Calculated properties

Crystal & Symmetry & System & Theory & Substitution energy E$_{sub}$ [eV] \\
\hline
BiSb$_5$Se$_3$Te$_6$ & No. 1 & silicon substituting for antimony (site 5 of 5), 1 out of 10 & DFT-LDA & 0.83 \\